DFT results

| crystal | symmetry | system | functional | remark | magnetic moment [Bohr magnetons per atom] |
|---|---|---|---|---|---|
| Ba2CaOsO6 | Fm-3m | biaxial ε_∥ = -1%, (111) plane | WC | not the ground state | 0.15 |
| Sr4Fe6SbO12 | Fmm2 | - | r²SCAN | - | 0.04 |
| Mn3Fe2Ni5 | P4/mmm | ε_biax = +1.5% in the (001) plane, all other strains zero | LDA | - | 1.96 |
| fcc chromium(II) hydride | - | - | LDA | not the ground state; doubtful | 0.00 |